Simulation summary

We ran r2SCAN molecular dynamics on one impact of a neutral 5 eV Cl atom on HfO2(-111) (monoclinic, fluorinated, 18.3 F/nm²) (0° incidence (along the normal), aimed 0.1 Å from the top Hf atom, passing an F 1.8 Å above the top at 0.54 Å and an Hf at the top at 0.10 Å, slab temperature 0 K) (remark: the total energy wasn't well conserved; one trajectory, not a mean) and found that its maximum O recoil energy in the slab is 0.16 eV, its maximum Hf recoil energy in the slab is 0.30 eV and its maximum F recoil energy in the slab is 3.01 eV.